At the DFT-r2SCAN level, MnMoTi2 (P4/mmm) shows a hyperbolic bandwidth of 0.00 eV and a mean imaginary part of the interband dielectric function from 800 to 2500 nm of 48.
At the DFT-r2SCAN level, Cu2Mn2Ca3Sb4 (P-3m1) shows a mean atoms-in-molecules (AIM) charge on Ca of 1.44 e, a mean atoms-in-molecules (AIM) charge on Mn of 0.73 e, a mean atoms-in-molecules (AIM) charge on Cu of -0.26 e and a mean atoms-in-molecules (AIM) charge on Sb of -1.31 e.
According to DFT-HSE06, PtRu (Pmmn) has a computed E_gap of 0.00 eV.
At the DFT-r2SCAN level, PtPd4Mn5 (Pmmm) shows an E_f of -0.59 eV atom⁻¹.